Simulation summary

monoclinic Ga₂Cd₃La₂ (space group C2/m) by r²SCAN -> formation energy -0.48 eV/atom
zinc-blende Si₀.₅Ge₀.₅ (space group F4̄3m), ruthenium incorporated on the silicon sublattice, 1 out of 16 by r²SCAN -> computed widest DOS gap near the Fermi level EF 0.783 eV, computed energy gap between occupied and unoccupied states 0.783 eV [measured: Si0.5Ge0.5 (alloy, amorphous): optical gap = 1.45 eV (film, hydrogenated a-Si,Ge:H, about 50 at.% Ge, glow discharge, Tauc plot)]
TiIrO4 (space group I41md), (110) surface, 9.3 Å film by r²SCAN -> electron affinity (EA) 6.58 eV
triclinic CaSi₂O₅, gallium incorporated on the silicon sublattice (site 5 of 5), 1 out of 8 by r2SCAN+D3(BJ) -> total spin magnetic moment of the cell 1 μ_B, largest atomic spin magnetic moment 0.507 μ_B
tetragonal IrNdSi₃(100) slab (space group I4mm), thickness t = 4.2 Å by PBEsol+SOC -> electronic density of states near the Fermi level (within about 0.2 eV) 1.270 states/eV per atom, largest atomic spin magnetic moment 3.075 μ_B, maximum absolute local orbital moment 2.165 μ_B
tetragonal IrFe₂Zr₃ (space group P4/mmm) by GGA-PBEsol (remark: without LO-TO splitting) -> highest optical phonon frequency at Γ 243 1/cm
trigonal Sn₃Mg₆Sr₂ (space group P31m), neutral tin-on-magnesium antisite defect (10-fold site), 33-atom supercell, elemental reference states by PET-OMAD-S (machine-learned potential) -> E_f -0.38 eV
orthorhombic Bi₂NiO₆ (space group Pnnm), neutral oxygen-site vacancy (site 2 of 2), 36-atom supercell, elemental reference states by r²SCAN -> E_f 0.11 eV
trigonal PbMnTeO₆(112̄0) slab (space group P312), thickness t = 10.2 Å by HSE (remark: not the ground state) -> average nearest-neighbor distance 1.907 Å, z_max − z_min of the slab's atomic positions 9.836 Å, minimum nearest-neighbour distance 1.696 Å
orthorhombic CuIr₂Mg₃(100) slab (space group Cmmm), thickness t = 6.4 Å by LDA -> electronic density of states near the Fermi level (within about 0.2 eV) 0.532 states/eV per atom
6R-TaSe₂, titanium incorporated on the tantalum sublattice (site 1 of 2), 1 out of 8 by r2SCAN+rVV10 (remark: doubtful: the cells may differ in a second way, such as a distortion that only some of them made, so their differences needn't come from the stated change) -> electronic density of states near the Fermi level (within about 0.4 eV) 0.515 states/eV per atom
Ca2CdI6 (space group P-31m), sheet, 1 layer by HSE06+D3 -> computed bandgap 3.99 eV